Calculated properties

vitreous Nb₂O₅, reaction Nb-O + H2 → Nb-H + H-O of one molecule with one Nb-O bond, before the reactant molecule is introduced, at a 1.86 Å bond chosen as representative, target Nb bound to 6 O, leaving-group O shared by 2 Nb with a bridging angle of 145° / r2SCAN+rVV10 (remark: a learned potential made the glass) / Bader charge of the attacked Nb 2.87 e / Bader charge of the leaving O -1.12 e